First-principles data

According to r²SCAN, As2TeSe2 [C2] has a volume per atom of 30.6 Å3/atom. According to r²SCAN, CsBi(SO4)2 [P-3] has a volume per atom of 17.4 Å3/atom. According to r²SCAN, ThNF [R-3m] has a volume per atom of 17.2 Å3/atom. According to r²SCAN+rVV10, SnMn4Te5 [I4/mmm] has a volume per atom of 29.8 Å3/atom. According to r²SCAN, YbIrB4 [Cmmm] has a volume per atom of 10.0 Å3/atom. According to r²SCAN+rVV10, spinel SnInCuS4 [Imma] has a volume per atom of 20.5 Å3/atom. According to r²SCAN+rVV10, TlBi2O4Br [P4/nmm] has a volume per atom of 17.5 Å3/atom. According to r²SCAN, Os3HgO9 [P6/mmm] has a volume per atom of 13.1 Å3/atom.